Within r2SCAN+SOC, CB electrons in Zn$_2$Sr$_2$Sb$_2$O [P6$_3$/mmc] (remark: The undoped crystal's own electrons and holes change the coefficient by 10 μV/K or more up to 10¹⁸ per cm³ at 900 K, and the second set's often at heavier doping and lower temperature too. Those values hang on the gap, and on giving electrons and holes the same relaxation time. r2SCAN usually makes a gap too narrow. HSE06 gives these bands a gap of 0.94 eV) is found to have a (S²σ/τ)_max at room temperature of 13 ×10¹⁰ W/(m K² s), a (S²σ/τ)_max at T = 600 K of 34 ×10¹⁰ W/(m K² s) and a (S²σ/τ)_max at T = 900 K of 58 ×10¹⁰ W/(m K² s).

Within r2SCAN meta-GGA, MgZr [P4/nmm] is found to have a ⟨q$_{Bader}$⟩(Mg) of 0.29 e.

Within r2SCAN meta-GGA, Pt$_3$RhSi$_4$ [Pm] is found to have a η of the EFG at Rh of 0.75.

Within r2SCAN meta-GGA, AlIrRhY$_2$ [Imm2] is found to have an Ir-site V$_{zz}$ of -35.6 ×10²¹ V/m² and a η of the EFG at Ir of 0.70.

TaCu$_3$TeS$_3$ [R3m] was studied in GW (G0W0@r2SCAN), where its calculated energy band gap equals 2.65 eV.

A bromine-on-selenium substitution in VTl$_3$Se$_4$ [I$\bar{4}$3m] was studied in r2SCAN+rVV10 with HSE06 band edges (remark: further charges may be stable), where its acceptor ionization energy (-/0) equals 1.57 eV and its (-/0) thermodynamic transition level below the conduction band edge equals 0.73 eV.

Within r2SCAN meta-GGA, Au$_2$CaSrGe$_2$ [P$\bar{3}$m1] is found to have a η of the EFG at Au of 0.00, an Au quadrupolar coupling constant C$_Q$ (absolute value) of 442 MHz, a position of the highest-frequency peak in the gold NQR spectrum of 221 MHz, a Ge-site V$_{zz}$ of 1.96 ×10²¹ V/m² and a Ge quadrupolar coupling constant C$_Q$ (absolute value) of 9.28 MHz.

Within r2SCAN meta-GGA, the 193Ir Mössbauer spectrum of IrCu$_2$Na$_3$O$_6$ [C2/m] is found to have a quadrupole splitting (QS) at the Ir site of -2.46 mm/s, an Ir-site V$_{zz}$ of -15.7 ×10²¹ V/m² and a η of the EFG at Ir of 0.28.

IrNa$_2$H$_2$F$_8$ [C2/m] was studied in r2SCAN meta-GGA, where its Ir quadrupolar coupling constant C$_Q$ (absolute value) equals 707 MHz and its position of the highest-frequency peak in the iridium NQR spectrum equals 353 MHz.

A lanthanum-on-barium substitution in Ba$_3$P$_6$O$_6$N$_8$ [P$\bar{3}$] (Wyckoff position 1a at (0, 0, 0), chemical potentials set by the host's decomposition phases) was studied in r2SCAN with HSE06 band edges (remark: further charges may be stable), where its defect formation energy at mid-gap equals 1.47 eV.

kieserite-type CoSeO4·H2O (at 300 K) was studied in r2SCAN+U, where its phonon frequency at which cumulative κ$_{lat}$ reaches 90% of the total equals 150 cm⁻¹.

Within r2SCAN meta-GGA, the 197Au Mössbauer spectrum of ScAuSrS$_3$ [Pnma] is found to have a quadrupole splitting (QS) at the Au site of 2.47 mm/s, an Au-site V$_{zz}$ of 23.3 ×10²¹ V/m² and a η of the EFG at Au of 0.10.

CaF$_2$ (111) covered by Bi (0001) was studied in r2SCAN+rVV10, where its interfacial separation equals 2.98 angstrom.

Yb on a β-Ga$_2$O$_3$ (100) substrate was studied in r2SCAN meta-GGA, where its interface energy equals -8.21 J/m2.

Within r2SCAN meta-GGA, Sc3Ag4 [I4/mmm] is found to have a number of interstitial electrons per formula unit of 0.11.

Within r2SCAN meta-GGA, MoTi on amorphous SiO2 (remark: a learned potential made the glass; the effective work function missed its lab check) is found to have an unrelaxed work of separation of 2.571 J/m2.

BiGdCa$_2$O$_6$ [R3] was studied in r2SCAN+SOC, where its MAE per unit volume equals 0.011 MJ/m³ and its magnetic anisotropy energy (MAE) equals 0.010 meV per magnetic atom.

Within HSE06 hybrid DFT, a barium vacancy defect in BaAlBO$_3$F$_2$ [P$\bar{6}$2c] (remark: further charges may be stable) is found to have a (+/2+) thermodynamic transition level above the valence band edge of 0.04 eV.

Within r2SCAN+rVV10, Ba2MgPd [R3m] is found to have a ρ × λ (worst axis) of 112 ×10⁻¹⁶ Ω m².

An oxygen vacancy defect in NbGaO$_4$ [C2/m] (site multiplicity 4, Wyckoff letter i, coordinates 0.14, 0, 0.02) was studied in HSE06 hybrid DFT, where its (2-/-) thermodynamic transition level above the valence band edge equals 4.76 eV and its (2-/-) thermodynamic transition level below the conduction band edge equals 0.36 eV.

ScAgSrS$_3$ [P2$_1$/m] was studied in HSE06+SOC, where its thermopower S (undoped, best-conducting direction, 900 K) equals 0 μV/K.

Within r2SCAN meta-GGA, the 193Ir Mössbauer spectrum of AlZn$_2$IrLa [Imm2] is found to have a quadrupole splitting (QS) at the Ir site of -1.94 mm/s, an Ir-site V$_{zz}$ of -11.7 ×10²¹ V/m² and a η of the EFG at Ir of 0.65.

Fe4CoPt3 [I4/mmm] was studied in r2SCAN+SOC, where its m$_{orb}$(Fe) for M ∥ c equals 0.070 μB, its m$_{orb}$(Co) for M ∥ c equals 0.071 μB, its orbital moment of Fe for a-axis magnetisation equals 0.072 μB and its orbital moment of Co for a-axis magnetisation equals 0.061 μB.

The 197Au Mössbauer spectrum of SrLuAuSe3 [P21/m] was studied in r2SCAN+rVV10, where its quadrupole splitting (QS) at the Au site equals 1.76 mm/s, its Au-site V$_{zz}$ equals 16.6 ×10²¹ V/m² and its η of the EFG at Au equals 0.03.

Na [Im-3m] was studied in HSE06+D3, where its compression modulus equals 9 GPa. Measurements on it find a bulk modulus of 6.8 GPa (isothermal).

Within r2SCAN meta-GGA, RhFeSr$_2$O$_6$ [R$\bar{3}$] is found to have a Θ$_{CW}$ of -71 K.

Within r2SCAN meta-GGA, Sn$_3$ZnLa$_5$ [P6$_3$/mcm] is found to have a Curie temperature of 281 K, a magnetic transition temperature from mean-field theory (MFT) of 528 K and a Θ$_{CW}$ of 528 K.

Within r2SCAN+rVV10 with HSE06 band edges, a cubic GaAs (100)/tetragonal Pb$_2$ZrTiO$_6$ (110) [perovskite (100)] stack is found to have a valence band offset of GaAs with respect to Pb$_2$ZrTiO$_6$ of 1.94 eV and a conduction band offset of GaAs with respect to Pb$_2$ZrTiO$_6$ of 0.14 eV.

The 193Ir Mössbauer spectrum of Ga$_2$IrTi$_3$ [C2/c] was studied in r2SCAN meta-GGA, where its quadrupole splitting (QS) at the Ir site equals -0.78 mm/s, its Ir-site V$_{zz}$ equals -4.96 ×10²¹ V/m² and its η of the EFG at Ir equals 0.34.

Bi$_2$Ni$_2$ZrMg [I$\bar{4}$2d] was studied in GW (G0W0@HSE06), where its calculated energy band gap equals 0.44 eV.

Within r2SCAN+rVV10, AuPbCl$_3$ [P2$_1$/c] is found to have an Au-site V$_{zz}$ of -37.0 ×10²¹ V/m², a η of the EFG at Au of 0.44, an Au quadrupolar coupling constant C$_Q$ (absolute value) of 489 MHz and a position of the highest-frequency peak in the gold NQR spectrum of 252 MHz.

Within r2SCAN with HSE06 band edges, Tb on Ba's site in Ba2MgB6O12 [R-3] (in the growth that favours it most) (remark: further charges may be stable) is found to have a defect formation energy at mid-gap of 1.24 eV.